Relaxed structures from a DFT study of Be on Si's site at the C core of the Lomer edge dislocation in SiC (F-43m)

They can include metastable forms and reference structures, such as a clean host or a free molecule. Learned potentials proposed many of the starting structures, and made any amorphous part.

The defect in the dipole's cell (BeC280Si279, net moment 0.1 μB), relaxed in r2SCAN:
560
Lattice="15.3561 -15.482 -1.5404 15.3562 15.482 1.5401 0 0 12.3218" pbc="T T T"
Si 15.329 -13.812 0
C 16.977 -12.72 0
C 13.931 -12.642 0
Si 15.75 -9.395 -0.001
Si 18.829 -9.44 -0.001
Si 12.737 -9.322 0
Si 9.726 -9.213 0
C 20.427 -8.355 -0.001
C 14.274 -8.266 -0.001
C 17.312 -8.304 -0.001
C 8.185 -8.199 0
C 11.268 -8.211 -0.001
Si 6.647 -5.164 0
Si 9.722 -5.164 -0.001
Si 12.73 -5.075 -0.001
Si 15.725 -4.99 -0.001
Si 18.816 -4.949 -0.001
Si 21.97 -4.881 -0.008
Si 25.073 -4.857 0.013
C 8.185 -4.178 0
C 5.177 -4.06 0
C 11.193 -4.06 -0.001
C 14.156 -3.906 -0.001
C 17.202 -3.86 -0.001
C 20.319 -3.795 -0.001
C 26.751 -3.788 0.003
C 23.508 -3.727 -0.003
Si 7.037 -1.041 0
Si 9.335 -1.041 -0.001
Si 4.184 -0.675 0
Si 12.188 -0.674 -0.001
Si 1.141 -0.578 0
Si 15.236 -0.579 -0.001
Si 18.34 -0.513 0.001
Si 28.764 -0.504 -0.004
Si 21.537 -0.398 0.023
Si 25.613 -0.32 -0.032
C 15.088 -14.895 1.542
Si 14.082 -11.558 1.542
Si 17.13 -11.627 1.541
C 18.761 -10.559 1.54
C 15.669 -10.486 1.54
C 12.677 -10.376 1.54
Si 8.184 -7.187 1.54
Si 11.269 -7.19 1.54
Si 14.285 -7.198 1.54
Si 17.324 -7.192 1.539
Si 20.434 -7.201 1.54
Si 23.536 -7.201 1.54
C 6.638 -6.179 1.54
C 9.731 -6.179 1.54
C 12.774 -6.121 1.539
C 15.782 -6.083 1.539
C 18.859 -6.076 1.539
C 21.976 -6.044 1.54
Si 8.186 -3.176 1.54
Si 5.253 -3.018 1.54
Si 11.119 -3.018 1.54
Si 14.027 -2.821 1.539
Si 17.073 -2.757 1.539
Be 23.115 -2.812 1.54
Si 20.217 -2.655 1.539
Si 26.919 -2.679 1.54
C 6.772 -2.049 1.54
C 9.601 -2.049 1.54
C 3.939 -1.756 1.541
C 12.435 -1.756 1.54
C 15.444 -1.666 1.539
C 18.516 -1.607 1.539
C 28.598 -1.595 1.54
C 21.67 -1.482 1.539
C 25.73 -1.277 1.54
Si 6.24 1.439 1.54
Si 10.131 1.44 1.54
Si 3.058 1.603 1.54
Si 13.316 1.602 1.54
Si 16.406 1.665 1.539
Si 19.428 1.753 1.539
Si 27.673 1.774 1.54
Si 22.257 2.064 1.539
Si 24.836 2.078 1.541
C 8.186 2.411 1.54
C 4.784 2.657 1.54
C 11.588 2.657 1.54
C 14.754 2.76 1.54
C 17.808 2.832 1.54
C 20.704 3.037 1.54
C 26.389 3.046 1.54
C 23.542 3.314 1.54
Si 6.621 5.95 1.539
Si 9.747 5.951 1.54
Si 12.895 6.044 1.54
Si 15.977 6.085 1.54
Si 18.99 6.157 1.54
Si 21.999 6.269 1.54
C 8.183 7.111 1.539
C 11.295 7.132 1.54
C 14.414 7.178 1.54
C 17.453 7.214 1.54
C 20.459 7.271 1.54
Si 18.996 10.407 1.54
Si 12.904 10.533 1.539
Si 16 10.491 1.54
C 14.522 11.622 1.541
C 17.57 11.575 1.54
Si 15.326 -13.813 3.083
C 16.975 -12.721 3.081
C 13.929 -12.64 3.086
Si 15.75 -9.394 3.081
Si 18.829 -9.44 3.081
Si 12.737 -9.322 3.081
Si 9.725 -9.212 3.08
C 20.427 -8.355 3.081
C 14.274 -8.266 3.08
C 17.312 -8.303 3.08
C 8.185 -8.199 3.08
C 11.267 -8.211 3.08
Si 6.647 -5.164 3.08
Si 9.722 -5.164 3.08
Si 12.73 -5.074 3.08
Si 15.725 -4.99 3.08
Si 18.816 -4.948 3.079
Si 21.97 -4.881 3.087
Si 25.073 -4.857 3.067
C 8.185 -4.179 3.08
C 5.178 -4.06 3.081
C 11.193 -4.06 3.08
C 14.156 -3.906 3.079
C 17.202 -3.86 3.079
C 20.319 -3.795 3.079
C 26.751 -3.788 3.078
C 23.508 -3.726 3.083
Si 7.037 -1.04 3.08
Si 9.335 -1.041 3.08
Si 4.184 -0.675 3.081
Si 12.188 -0.674 3.08
Si 1.141 -0.578 3.082
Si 15.236 -0.579 3.079
Si 18.34 -0.513 3.077
Si 28.764 -0.504 3.085
Si 21.537 -0.398 3.054
Si 25.613 -0.319 3.113
C 5.903 0.379 3.08
C 10.47 0.379 3.08
C 2.809 0.52 3.081
C 13.565 0.519 3.08
C 16.649 0.581 3.08
C 19.742 0.681 3.083
C 27.378 0.71 3.098
C 22.729 1.049 3.078
C 24.371 1.064 3.079
Si 8.185 3.583 3.08
Si 4.911 3.765 3.08
Si 11.46 3.766 3.08
Si 14.599 3.853 3.08
Si 17.65 3.916 3.08
Si 20.607 4.089 3.079
Si 26.48 4.096 3.081
Si 23.541 4.278 3.08
C 6.596 4.784 3.08
C 9.775 4.785 3.08
C 12.965 4.923 3.08
C 16.062 4.993 3.081
C 19.053 5.102 3.08
C 22.011 5.264 3.08
C 25.072 5.264 3.08
Si 11.282 8.288 3.08
Si 14.4 8.291 3.081
Si 17.441 8.283 3.08
Si 20.456 8.292 3.08
C 9.734 9.446 3.08
C 12.862 9.408 3.081
C 15.943 9.398 3.081
C 18.952 9.361 3.081
Si 14.672 12.722 3.081
Si 17.704 12.66 3.081
C 16.292 13.818 3.081
C 15.073 -14.901 4.621
Si 14.081 -11.558 4.624
Si 17.128 -11.628 4.622
C 18.76 -10.56 4.621
C 15.668 -10.485 4.622
C 12.676 -10.375 4.621
Si 8.184 -7.186 4.62
Si 11.269 -7.19 4.621
Si 14.285 -7.197 4.62
Si 17.324 -7.192 4.62
Si 20.432 -7.205 4.623
Si 23.54 -7.202 4.621
C 6.638 -6.179 4.621
C 9.731 -6.179 4.62
C 12.774 -6.12 4.62
C 15.782 -6.083 4.62
C 18.86 -6.076 4.621
C 21.974 -6.049 4.627
Si 8.185 -3.175 4.62
Si 5.249 -3.018 4.621
Si 11.121 -3.018 4.62
Si 14.034 -2.821 4.619
Si 17.089 -2.758 4.618
Si 20.25 -2.671 4.613
Si 26.833 -2.665 4.613
Si 23.523 -2.564 4.568
C 6.77 -2.05 4.621
C 9.601 -2.049 4.62
C 3.932 -1.757 4.621
C 12.439 -1.756 4.62
C 15.455 -1.667 4.619
C 18.548 -1.609 4.618
C 28.538 -1.605 4.619
C 21.759 -1.484 4.615
C 25.329 -1.474 4.609
Si 6.239 1.439 4.621
Si 10.132 1.439 4.62
Si 3.056 1.602 4.622
Si 13.317 1.602 4.62
Si 16.407 1.664 4.62
Si 19.429 1.754 4.617
Si 27.671 1.776 4.633
Si 22.253 2.066 4.614
Si 24.834 2.08 4.622
C 8.186 2.41 4.621
C 4.783 2.657 4.621
C 11.588 2.657 4.62
C 14.755 2.759 4.621
C 17.808 2.831 4.622
C 20.702 3.039 4.62
C 26.387 3.048 4.623
C 23.54 3.314 4.62
Si 6.621 5.95 4.621
Si 9.748 5.951 4.621
Si 12.895 6.044 4.62
Si 15.977 6.085 4.621
Si 18.99 6.157 4.62
Si 21.999 6.269 4.62
C 8.183 7.111 4.621
C 11.295 7.132 4.62
C 14.414 7.178 4.621
C 17.453 7.214 4.621
C 20.459 7.271 4.621
Si 18.996 10.407 4.621
Si 12.904 10.533 4.622
Si 16 10.491 4.622
C 14.522 11.622 4.621
C 17.57 11.575 4.621
Si 15.318 -13.817 6.161
C 16.971 -12.723 6.161
C 13.919 -12.649 6.161
Si 15.751 -9.393 6.161
Si 18.829 -9.441 6.162
Si 12.737 -9.32 6.161
Si 9.725 -9.212 6.161
C 20.427 -8.356 6.163
C 14.274 -8.265 6.16
C 17.313 -8.303 6.161
C 8.184 -8.198 6.161
C 11.267 -8.21 6.161
Si 6.646 -5.163 6.161
Si 9.723 -5.164 6.161
Si 12.731 -5.074 6.16
Si 15.729 -4.989 6.16
Si 18.82 -4.948 6.159
Si 21.967 -4.88 6.157
Si 25.113 -4.876 6.155
C 8.185 -4.178 6.161
C 5.176 -4.06 6.161
C 11.194 -4.06 6.16
C 14.159 -3.905 6.16
C 17.209 -3.859 6.159
C 20.334 -3.791 6.159
C 26.748 -3.787 6.158
C 23.542 -3.686 6.157
Si 7.035 -1.04 6.161
Si 9.335 -1.04 6.16
Si 4.179 -0.676 6.161
Si 12.19 -0.675 6.16
Si 1.129 -0.58 6.161
Si 15.242 -0.581 6.16
Si 18.349 -0.518 6.158
Si 28.737 -0.514 6.161
Si 21.548 -0.378 6.153
Si 25.537 -0.374 6.157
C 5.9 0.378 6.161
C 10.471 0.379 6.16
C 2.803 0.518 6.161
C 13.569 0.518 6.16
C 16.657 0.578 6.16
C 19.755 0.673 6.159
C 27.334 0.679 6.162
C 22.726 1.061 6.159
C 24.36 1.063 6.161
Si 8.186 3.582 6.161
Si 4.91 3.765 6.161
Si 11.461 3.765 6.161
Si 14.6 3.853 6.161
Si 17.651 3.916 6.16
Si 20.607 4.09 6.159
Si 26.478 4.097 6.163
Si 23.54 4.278 6.16
C 6.595 4.784 6.161
C 9.775 4.785 6.161
C 12.966 4.923 6.161
C 16.062 4.993 6.161
C 19.053 5.102 6.161
C 22.011 5.264 6.161
C 25.07 5.265 6.161
Si 11.286 8.285 6.16
Si 14.401 8.291 6.161
Si 17.441 8.283 6.161
Si 20.456 8.292 6.161
C 9.741 9.448 6.158
C 12.863 9.408 6.162
C 15.943 9.398 6.162
C 18.952 9.361 6.161
Si 14.639 12.725 6.16
Si 17.693 12.661 6.161
C 16.273 13.815 6.16
C 15.073 -14.901 7.701
Si 14.081 -11.558 7.698
Si 17.127 -11.629 7.7
C 18.76 -10.561 7.7
C 15.667 -10.486 7.699
C 12.676 -10.375 7.7
Si 8.184 -7.186 7.701
Si 11.269 -7.19 7.701
Si 14.286 -7.197 7.7
Si 17.326 -7.191 7.7
Si 20.435 -7.202 7.7
Si 23.542 -7.204 7.701
C 6.638 -6.179 7.701
C 9.731 -6.179 7.701
C 12.775 -6.12 7.7
C 15.784 -6.082 7.7
C 18.864 -6.074 7.7
C 21.986 -6.035 7.7
Si 8.185 -3.175 7.701
Si 5.248 -3.017 7.701
Si 11.121 -3.017 7.7
Si 14.035 -2.821 7.7
Si 17.092 -2.759 7.7
Si 20.254 -2.67 7.7
Si 26.83 -2.668 7.701
Si 23.54 -2.547 7.701
C 6.769 -2.05 7.701
C 9.601 -2.049 7.701
C 3.93 -1.757 7.701
C 12.44 -1.757 7.7
C 15.458 -1.668 7.7
C 18.553 -1.61 7.7
C 28.531 -1.608 7.701
C 21.767 -1.481 7.7
C 25.317 -1.48 7.701
Si 6.237 1.438 7.701
Si 10.133 1.439 7.701
Si 3.052 1.601 7.701
Si 13.319 1.601 7.7
Si 16.41 1.662 7.7
Si 19.434 1.751 7.7
Si 27.653 1.758 7.701
Si 22.253 2.072 7.7
Si 24.833 2.076 7.701
C 8.186 2.41 7.701
C 4.781 2.656 7.701
C 11.59 2.656 7.701
C 14.757 2.758 7.701
C 17.812 2.828 7.701
C 20.701 3.04 7.701
C 26.384 3.045 7.701
C 23.541 3.315 7.701
Si 6.621 5.949 7.701
Si 9.749 5.95 7.701
Si 12.896 6.043 7.701
Si 15.978 6.085 7.701
Si 18.99 6.158 7.701
Si 21.999 6.269 7.701
C 8.185 7.111 7.702
C 11.296 7.131 7.701
C 14.414 7.178 7.702
C 17.453 7.214 7.702
C 20.459 7.271 7.701
Si 18.994 10.408 7.701
Si 12.906 10.536 7.7
Si 15.997 10.493 7.701
C 14.517 11.624 7.701
C 17.567 11.576 7.701
Si 15.325 -13.813 9.239
C 16.975 -12.721 9.24
C 13.929 -12.64 9.235
Si 15.75 -9.395 9.24
Si 18.829 -9.441 9.239
Si 12.737 -9.322 9.24
Si 9.726 -9.212 9.241
C 20.427 -8.356 9.238
C 14.274 -8.266 9.24
C 17.312 -8.304 9.24
C 8.185 -8.199 9.241
C 11.267 -8.211 9.241
Si 6.646 -5.163 9.241
Si 9.723 -5.164 9.241
Si 12.732 -5.074 9.241
Si 15.729 -4.989 9.241
Si 18.82 -4.949 9.241
Si 21.967 -4.88 9.244
Si 25.113 -4.876 9.247
C 8.185 -4.178 9.241
C 5.176 -4.06 9.242
C 11.194 -4.06 9.241
C 14.159 -3.905 9.241
C 17.209 -3.859 9.24
C 20.334 -3.791 9.241
C 26.748 -3.787 9.244
C 23.542 -3.686 9.244
Si 7.035 -1.04 9.241
Si 9.335 -1.04 9.241
Si 4.179 -0.676 9.241
Si 12.19 -0.675 9.241
Si 1.129 -0.58 9.242
Si 15.242 -0.581 9.241
Si 18.349 -0.518 9.242
Si 28.737 -0.514 9.242
Si 21.548 -0.378 9.247
Si 25.537 -0.374 9.245
C 5.9 0.378 9.241
C 10.471 0.379 9.241
C 2.802 0.518 9.242
C 13.569 0.518 9.241
C 16.657 0.578 9.241
C 19.755 0.672 9.241
C 27.334 0.679 9.241
C 22.726 1.061 9.241
C 24.36 1.063 9.242
Si 8.186 3.581 9.241
Si 4.909 3.764 9.241
Si 11.462 3.764 9.241
Si 14.6 3.853 9.241
Si 17.651 3.916 9.24
Si 20.607 4.09 9.242
Si 26.478 4.097 9.24
Si 23.54 4.278 9.242
C 6.596 4.783 9.241
C 9.776 4.784 9.241
C 12.967 4.922 9.241
C 16.062 4.992 9.241
C 19.053 5.102 9.241
C 22.011 5.264 9.241
C 25.07 5.265 9.241
Si 11.29 8.283 9.241
Si 14.401 8.291 9.241
Si 17.441 8.284 9.241
Si 20.455 8.292 9.241
C 12.862 9.41 9.241
C 15.942 9.399 9.242
C 18.952 9.362 9.241
C 9.741 9.45 9.241
Si 14.635 12.725 9.242
Si 17.69 12.661 9.241
C 16.269 13.814 9.241
C 15.087 -14.896 10.78
Si 14.082 -11.558 10.779
Si 17.129 -11.628 10.78
C 18.761 -10.56 10.78
C 15.669 -10.486 10.78
C 12.677 -10.376 10.781
Si 8.184 -7.187 10.781
Si 11.269 -7.19 10.781
Si 14.285 -7.198 10.781
Si 17.324 -7.192 10.78
Si 20.432 -7.206 10.778
Si 23.54 -7.202 10.78
C 6.638 -6.179 10.781
C 9.731 -6.179 10.781
C 12.774 -6.12 10.781
C 15.782 -6.083 10.78
C 18.86 -6.077 10.779
C 21.974 -6.049 10.774
Si 8.185 -3.175 10.781
Si 5.249 -3.018 10.782
Si 11.121 -3.018 10.781
Si 14.034 -2.821 10.781
Si 17.089 -2.758 10.782
Si 20.25 -2.671 10.787
Si 26.833 -2.665 10.789
Si 23.523 -2.565 10.833
C 6.77 -2.05 10.781
C 9.601 -2.049 10.781
C 3.932 -1.757 10.782
C 12.439 -1.756 10.781
C 15.455 -1.667 10.781
C 18.548 -1.609 10.782
C 28.538 -1.605 10.784
C 21.759 -1.484 10.786
C 25.329 -1.474 10.793
Si 6.239 1.439 10.781
Si 10.132 1.439 10.781
Si 3.055 1.602 10.781
Si 13.317 1.602 10.781
Si 16.407 1.664 10.78
Si 19.429 1.754 10.783
Si 27.671 1.775 10.769
Si 22.253 2.066 10.786
Si 24.833 2.08 10.781
C 8.186 2.41 10.781
C 4.783 2.656 10.781
C 11.589 2.656 10.781
C 14.755 2.759 10.781
C 17.809 2.831 10.78
C 20.702 3.039 10.782
C 26.387 3.047 10.779
C 23.54 3.314 10.782
Si 6.621 5.949 10.78
Si 9.749 5.95 10.781
Si 12.896 6.043 10.781
Si 15.978 6.085 10.781
Si 18.99 6.157 10.781
Si 21.999 6.269 10.781
C 8.185 7.111 10.78
C 11.296 7.131 10.781
C 14.414 7.178 10.781
C 17.453 7.214 10.781
C 20.459 7.271 10.781
Si 18.994 10.408 10.782
Si 12.906 10.536 10.783
Si 15.997 10.493 10.782
C 14.517 11.624 10.782
C 17.567 11.576 10.782
C 5.903 0.379 12.322
C 10.47 0.379 12.321
C 2.809 0.519 12.322
C 13.565 0.519 12.321
C 16.649 0.581 12.321
C 19.742 0.681 12.318
C 27.378 0.71 12.304
C 22.729 1.049 12.323
C 24.37 1.064 12.324
Si 8.186 3.582 12.321
Si 4.91 3.765 12.321
Si 11.461 3.765 12.321
Si 14.599 3.853 12.321
Si 17.65 3.916 12.321
Si 20.607 4.089 12.322
Si 26.48 4.096 12.321
Si 23.541 4.278 12.322
C 6.596 4.784 12.321
C 9.775 4.785 12.321
C 12.965 4.923 12.322
C 16.062 4.993 12.321
C 19.053 5.102 12.322
C 22.011 5.264 12.322
C 25.072 5.264 12.321
Si 11.286 8.285 12.323
Si 14.401 8.29 12.322
Si 17.441 8.283 12.321
Si 20.456 8.292 12.321
C 9.741 9.448 12.325
C 12.863 9.408 12.321
C 15.943 9.398 12.321
C 18.952 9.361 12.322
Si 14.639 12.725 12.323
Si 17.693 12.661 12.322
C 16.273 13.815 12.323
